First-principles data

crystal	space group	functional	bulk elastic modulus [GPa]
BaPtO3	P63mc	SevenNet-l3i5 (machine-learned potential)	62
Pt2Co4NiAl7	Pm, no. 6	SevenNet-l3i5 (machine-learned potential)	188
Cd2HgO3	Imm2, no. 44	SevenNet-0 (machine-learned potential)	83
Zr10MoW	P-1	PET-OMat-S (machine-learned potential)	85
Ta4Ru3Al	P4/mmm, no. 123	PBEsol	214
CoNiCuAl2	P3m1, no. 156	PET-OMat-S (machine-learned potential)	136
Y2Cu2O2SeS	Imma, no. 74	PBEsol	96
Ca3Zn	Pnma, no. 62	PET-MAD-S 1.6 (machine-learned potential)	21